Computed values

compound, space group, theory, remark, highest-frequency Γ mode without LO–TO splitting [cm-1]
Cs2AuI, "R-3m, #166", vdW-DF2, without LO-TO splitting, 66